Simulation summary

polar Pca2₁ phase of ZrO₂ with 12.5 cat.% Yb and compensating vacancies on 3.12% of O sites, zero stress, one Zr₂₈Yb₄O₆₂ special quasirandom structure (SQS) | r2SCAN+rVV10 | Yb effective coordination number: 6.7 | average first-shell bond length of Yb: 2.250 Å | Zr effective coordination number: 6.5 | average first-shell bond length of Zr: 2.139 Å | O effective coordination number: 3.4 | average first-shell bond length of O: 2.149 Å
antipolar o-Hf₀.₅Zr₀.₅O₂ (Pbca) with 12.5% Yb cation substitution compensated by 3.12% vacancies on the O sublattice, zero stress, one Hf₁₄Zr₁₄Yb₄O₆₂ special quasirandom structure (SQS) | r2SCAN+rVV10 | Yb effective coordination number: 6.7 | average first-shell bond length of Yb: 2.256 Å | Hf effective coordination number: 6.6 | average first-shell bond length of Hf: 2.124 Å | Zr effective coordination number: 6.6 | average first-shell bond length of Zr: 2.142 Å